{"formula": "the aqueous cleavage of the Si-O bond of Si(OH)3-OSiH3 (a cluster model of SiO2) by water (helped by H3PO4)", "case": "3 further explicit waters, etchant at 1 mol/L, associative path", "xc": "DLPNO-CCSD(T)/CBS//B3LYP-D4 plus ωB97M-V/SMD solvation", "remark": "this method missed its lab check", "reactant-complex free energy at 25 °C, referenced to the free reactants [kJ/mol]": 18.2, "G_rel of the 1st TS (forming Si–O bond, 25 °C, zero at separated reactants) [kJ/mol]": 69.7, "relative Gibbs energy of intermediate 1 (adduct, 25 °C, separated reactants = 0) [kJ/mol]": 69.6, "Gibbs energy ΔG of transition state 2 (transfer of hydrogen) relative to the infinitely separated reactants at 25 °C [kJ/mol]": 86.5, "ΔG(IM2) relative to isolated reactants (adduct, T = 25 °C) [kJ/mol]": 84.9, "ΔG(separated reactants → adduct IM3) at 25 °C [kJ/mol]": 95.5}
{"formula": "aqueous cleavage of the Hf-O bond of Hf(OH)3-OY(OH)2(H2O) (a cluster model of doped or mixed HfO2) by HF with H3O⁺", "case": "via initial addition of the incoming ligand to the metal, 1 M etchant as a preformed complex, 3 added explicit waters", "xc": "ωB97M-V/SMD//B3LYP-D4", "remark": "this method missed its lab check; includes the metal's uptake of water; the metal may hold too few waters; forms with a further bridge, which can be much lower, were left out", "reactant-complex free energy at 25 °C, referenced to the free reactants [kJ/mol]": -195.9, "G_rel of the 1st TS (forming Hf–F bond, 25 °C, zero at separated reactants) [kJ/mol]": -163.6, "ΔG for forming the first intermediate, with the bond unbroken and a new non-water ligand on the metal, from the separate reactants at 25 °C [kJ/mol]": -238.1, "relative Gibbs energy of TS2 (2 H transfers, 25 °C, separated reactants = 0) [kJ/mol]": -188.7, "Gibbs energy of the 2nd intermediate with respect to the infinitely separated reactants at 25 °C (bond retained, new group other than water coordinated to the metal) [kJ/mol]": -200.9, "ΔG‡ for Hf-O bond cleavage via TS3 measured from the separated reactants at 25 °C [kJ/mol]": -193.7}
{"formula": "splitting of the silicon–nitrogen bond of Si(OH)2-NH in the Si(OH)2NH(SiH2NH)2 ring, a molecular model of silicon nitride, through H3O⁺-mediated acid hydrolysis in water", "case": "3 additional explicit water molecules, 1 M etchant, associative mechanism", "xc": "r²SCAN-D4/SMD//B3LYP-D4", "remark": "this method missed its lab check", "reactant-complex free energy at 25 °C, referenced to the free reactants [kJ/mol]": 15.7, "G_rel of the 1st TS (forming Si–O bond, 25 °C, zero at separated reactants) [kJ/mol]": 34.9, "relative Gibbs energy of intermediate 1 (adduct, 25 °C, separated reactants = 0) [kJ/mol]": 22.0, "ΔG(IM2) relative to isolated reactants (adduct, T = 25 °C) [kJ/mol]": 36.2, "G(product complex) − G(separated reactants) at 25 °C [kJ/mol]": -50.6}
{"formula": "aqueous cleavage of the Si-O bond of Si(CH(CH3)2)(OH)2-OSiH3 (a cluster model of a low-k film or a silane's monolayer) by water", "case": "+3 explicit H2O, pure H2O, associative", "xc": "LC-ωPBE-D3(BJ)/SMD//B3LYP-D4", "remark": "this method missed its lab check", "reactant-complex free energy at 25 °C, referenced to the free reactants [kJ/mol]": 12.9, "ΔG(INT) vs. separated reactants (adduct, 25 °C) [kJ/mol]": 112.8, "G(product complex) − G(separated reactants) at 25 °C [kJ/mol]": 32.2}
{"formula": "Si–H bond cleavage in the silicon cluster model SiH(SiH3)2-H by HF2⁻ in aqueous solution", "case": "3 additional explicit water molecules, 1 M etchant, associative mechanism", "xc": "DLPNO-CCSD(T)/CBS//B3LYP-D4 plus ωB97M-V/SMD solvation", "remark": "this method missed its lab check", "reactant-complex free energy at 25 °C, referenced to the free reactants [kJ/mol]": 33.0, "ΔG‡(TS1) relative to separated reactants (Si–F formation + 2 H transfers, 25 °C) [kJ/mol]": 84.1, "ΔG(INT) vs. separated reactants (adduct, 25 °C) [kJ/mol]": 75.3, "Gibbs free energy ΔG at 25 °C of the second transition state, in which the Si–H bond breaks and hydrogen is transferred, referenced to infinitely separated reactants [kJ/mol]": 87.4, "G(product complex) − G(separated reactants) at 25 °C [kJ/mol]": -37.0}
{"formula": "the aqueous cleavage of the Si-N bond of Si(OH)2-NH in the ring Si(OH)2NH(SiH2NH) (a cluster model of silicon nitride) by HF", "case": "3 further explicit waters, etchant at 1 mol/L, direct path with no adduct", "xc": "ωB97M-V/SMD//B3LYP-D4", "remark": "this method missed its lab check", "reactant-complex free energy at 25 °C, referenced to the free reactants [kJ/mol]": 9.6, "ΔG‡ relative to separated reactants (Si-F forming, Si-N breaking, 25 °C) [kJ/mol]": 20.8, "G(product complex) − G(separated reactants) at 25 °C [kJ/mol]": -107.0}
{"formula": "the aqueous cleavage of the Ga-P bond of Ga(OH)2(H2O)-PH2 (a cluster model of GaP) by acetic acid", "case": "3 further explicit waters, etchant at 1 mol/L, a path on which the metal first binds the new group", "xc": "r²SCAN-D4/SMD//B3LYP-D4", "remark": "this method missed its lab check; includes the metal's uptake of water; the metal may hold too few waters", "reactant-complex free energy at 25 °C, referenced to the free reactants [kJ/mol]": -21.8, "G_rel of the 1st TS (forming Ga–O bond, 25 °C, zero at separated reactants) [kJ/mol]": 15.7, "ΔG for forming the first intermediate, with the bond unbroken and a new non-water ligand on the metal, from the separate reactants at 25 °C [kJ/mol]": -29.1, "Gibbs energy ΔG of transition state 2 (transfer of hydrogen) relative to the infinitely separated reactants at 25 °C [kJ/mol]": 27.4, "Gibbs energy of the 2nd intermediate with respect to the infinitely separated reactants at 25 °C (bond retained, new group other than water coordinated to the metal) [kJ/mol]": -12.9, "G(product complex) − G(separated reactants) at 25 °C [kJ/mol]": -28.6}
{"formula": "Si-Si bond oxidation by Cl2 in water (silicon cluster model Si(SiH3)F2-SiH3)", "case": "with 3 extra water molecules treated explicitly, 1 mol L⁻¹ etchant, oxidation via a multistep mechanism", "xc": "ωB97M-V/C-PCM//B3LYP-D4", "remark": "this method missed its lab check", "reactant-complex free energy at 25 °C, referenced to the free reactants [kJ/mol]": 27.6, "ΔG‡(TS1) vs. separated reactants (Si–O formation + H transfer, 25 °C) [kJ/mol]": 64.7, "ΔG(INT) vs. separated reactants (adduct, 25 °C) [kJ/mol]": 50.2, "G(TS2) − G(separated reactants) at 25 °C (TS2: Si–Cl formation, Si–Si and Cl–Cl cleavage) [kJ/mol]": 77.6, "G(product complex) − G(separated reactants) at 25 °C [kJ/mol]": -390.5}
{"formula": "breaking of the Ge-O bond in a cluster model of GeO2, GeCl(OH)2-OGeH3, on reaction with HF in the aqueous phase", "case": "3 additional explicit water molecules, 1 M etchant, associative mechanism", "xc": "LC-ωPBE-D3(BJ)/SMD//B3LYP-D4", "remark": "this method missed its lab check", "reactant-complex free energy at 25 °C, referenced to the free reactants [kJ/mol]": 18.3, "ΔG‡(TS1) relative to separated reactants (Ge–F formation + 2 H transfers, 25 °C) [kJ/mol]": 35.2, "relative Gibbs energy of intermediate 1 (adduct, 25 °C, separated reactants = 0) [kJ/mol]": 18.3, "Gibbs energy ΔG of transition state 2 (transfer of hydrogen) relative to the infinitely separated reactants at 25 °C [kJ/mol]": 17.7, "ΔG(IM2) relative to isolated reactants (adduct, T = 25 °C) [kJ/mol]": 13.5, "ΔG‡ for Ge-O bond cleavage via TS3 measured from the separated reactants at 25 °C [kJ/mol]": 39.2}
{"formula": "aqueous cleavage of the Si-O bond of Si(OSi(OH)3)(OH)2-OSi(OH)3 (a cluster model of SiO2) by HF", "case": "3 additional explicit water molecules, 1 M etchant, associative mechanism", "xc": "r²SCAN-D4/SMD//B3LYP-D4", "remark": "this method missed its lab check", "reactant-complex free energy at 25 °C, referenced to the free reactants [kJ/mol]": -3.8, "G_rel of the 1st TS (forming Si–F bond, 25 °C, zero at separated reactants) [kJ/mol]": 41.9, "relative Gibbs energy of intermediate 1 (adduct, 25 °C, separated reactants = 0) [kJ/mol]": 27.5, "Gibbs energy ΔG of transition state 2 (transfer of hydrogen) relative to the infinitely separated reactants at 25 °C [kJ/mol]": 25.9, "ΔG(IM2) relative to isolated reactants (adduct, T = 25 °C) [kJ/mol]": 27.7, "ΔG‡ for Si-O bond cleavage via TS3 measured from the separated reactants at 25 °C [kJ/mol]": 30.0}
{"formula": "Si-N bond breaking by OH⁻(aq) in SiCN modeled as a Si(NH2)3-N(CH3)SiH3 cluster", "case": "3 additional explicit water molecules, 1 M etchant, associative mechanism", "xc": "r²SCAN-D4/SMD//B3LYP-D4", "remark": "this method missed its lab check", "reactant-complex free energy at 25 °C, referenced to the free reactants [kJ/mol]": 24.0, "G_rel of the 1st TS (forming Si–O bond, 25 °C, zero at separated reactants) [kJ/mol]": 61.3, "relative Gibbs energy of intermediate 1 (adduct, 25 °C, separated reactants = 0) [kJ/mol]": 37.2, "Gibbs energy ΔG of transition state 2 (transfer of hydrogen) relative to the infinitely separated reactants at 25 °C [kJ/mol]": 35.5, "ΔG(IM2) relative to isolated reactants (adduct, T = 25 °C) [kJ/mol]": 4.2, "ΔG(separated reactants → adduct IM3) at 25 °C [kJ/mol]": 48.7}
{"formula": "the aqueous cleavage of the Si-O bond of Si(OSiH3)2Cl-OSiH3 (a cluster model of SiO2) by HF2⁻", "case": "3 further explicit waters, etchant at 1 mol/L, associative path", "xc": "LC-ωPBE-D3(BJ)/SMD//B3LYP-D4", "remark": "this method missed its lab check", "reactant-complex free energy at 25 °C, referenced to the free reactants [kJ/mol]": 37.4, "G_rel of the 1st TS (forming Si–F bond, 25 °C, zero at separated reactants) [kJ/mol]": 48.7, "relative Gibbs energy of intermediate 1 (adduct, 25 °C, separated reactants = 0) [kJ/mol]": 29.3, "ΔG(IM2) relative to isolated reactants (adduct, T = 25 °C) [kJ/mol]": 40.1, "ΔG‡ for Si-O bond cleavage via TS3 measured from the separated reactants at 25 °C [kJ/mol]": 53.5, "G(product complex) − G(separated reactants) at 25 °C [kJ/mol]": 6.8}